| Crystal | Symmetry | Functional | Calculated least direct gap by G0W0 with spin-orbit coupling [eV] | Calculated excess of the least direct gap over the band gap by G0W0 with spin-orbit coupling [eV] |
|---|---|---|---|---|
| WAl₂N₄ | R3̄, no. 148 | G0W0 from r²SCAN (with r²SCAN's spin-orbit coupling added) | 4.39 | 0.08 |
| MgLu₂O₄ | Fd3̄m, no. 227 | G0W0 from r²SCAN (with r²SCAN's spin-orbit coupling added) | 5.96 | 0.00 |
| Cd5Te4S | R3m | G0W0 from r²SCAN (with r²SCAN's spin-orbit coupling added) | 1.11 | 0.00 |
| HgTl₂SiS₄ | I4̄2m, no. 121 | G0W0 from r²SCAN (with r²SCAN's spin-orbit coupling added) | 2.03 | 0.04 |
| Rb4Nb4Mo3O14 | P-6 | G0W0 from r²SCAN (with r²SCAN's spin-orbit coupling added) | 2.37 | 0.42 |
| beryllium silicon nitride | P4₁2₁2, no. 92 | G0W0 from r²SCAN | 7.56 | 0.24 |
| Al₈Ga₈GeSi₃Sb₈Te₄ | P222, no. 16 | G0W0 from r²SCAN (with r²SCAN's spin-orbit coupling added) | 1.43 | 0.00 |
| La2CdAsP3 | P21 | G0W0 from r²SCAN (with r²SCAN's spin-orbit coupling added) | 0.72 | 0.32 |
| MgZn2In4Al3SnSbN12 | P1 | G0W0 from r²SCAN (with r²SCAN's spin-orbit coupling added) | 1.96 | 0.00 |
| Ti₂PbO₆ | C2/m, no. 12 | G0W0 from r²SCAN (with r²SCAN's spin-orbit coupling added) | 2.44 | 0.18 |
| Al₆ScBC₆ | R3̄m, no. 166 | G0W0 from r²SCAN | 2.61 | 1.06 |
| ZrHfSi₂O₈ | I4̄m2, no. 119 | G0W0 from r²SCAN (with r²SCAN's spin-orbit coupling added) | 7.85 | 0.39 |